DFT results

GGA-PBEsol predicts that the band of the C-C stretch of CH bonded to two C and Hf (the lower in wavenumber of 2 such; 2 modes per cell) at the reacting site after the step O-H* + HfCp2Cl2 → O-Hf(C5H5)2Cl* + HCl on α-cristobalite SiO2(101) with 4.9 single silanols per nm² (1.6 nm² cell) (remark: such values missed their lab check in r2SCAN+rVV10; the product may have lower forms) has a harmonic wavenumber (intensity-weighted mean) of 1139 cm-1.